Computed values

[DFT-r2SCAN] MgZn3Se4 (P-43m), As on Se's site, an ordered alloy: distance from the As atom to its nearest neighbour, Se (charge +2) = 2.47 Å, displacement of the As atom from the lattice site (charge +2) = 1.00 Å